Simulation summary

PBEsol at r²SCAN's lattice predicts that a C–F defect pair (C_Al–F_O) in α-Al2O3 (C1 geometry, q = +2) has a mean distance from C to 3 O neighbours (for the defect's C) of 1.303 Å and a mean distance from F to 2 Al neighbours (for the defect's F) of 1.865 Å.

PBEsol at r²SCAN's lattice gives a C–S defect pair (C_Si–S_O) in α-quartz SiO2 (P3_221) (C1 geometry, q = +1) a mean distance from C to 3 O neighbours (for the defect's C) of 1.297 Å.